{"formula": "bare Mo(110) surface", "case": "reaction AlEt3 → AlEt2* + Et* (AlEt3 = triethylaluminium) at a full inhibitor layer of (dimethylamino)trimethylsilane (bound by SiMe3(NMe2) → SiC5H14N* + ½ H2; 2.0 per nm²), 1.54 nm² periodic slab model", "xc": "r2SCAN+rVV10", "remark": "the inhibitors move aside, over an unknown barrier", "Bader charge of the reacting Mo atom at the transition state [e]": 0.03, "Bader charge of the reacting Al atom at the transition state [e]": 1.71, "Bader charge of the reacting C atom at the transition state [e]": -0.36}